rhombohedral germanium telluride, Pd substituting for Ge (PdGe)
functional: r²SCAN+rVV10
remark: this charge state isn't settled
dNN(Pd–Te) at q = 0: 2.79 Å
distance of the Pd atom from the lattice site, charge 0: 0.13 Å
dNN(Pd–Te) at q = -1: 2.76 Å
distance of the Pd atom from the lattice site, charge -1: 0.12 Å
dNN(Pd–Te) at q = -2: 2.79 Å
distance of the Pd atom from the lattice site, charge -2: 0.11 Å